Q: What does evGW@r2SCAN give for Pb3SnTeSSe2 (C2/m)?
A: The computed band gap is 0.3 eV.

Task: estimate the HSE06 result for the (0001) surface of V (Im-3m) (10.6 Å film).
Answer: computed band gap 0.0 eV
Measurements on bulk V (Im-3m) find a band gap of 0 eV (a metal, no gap).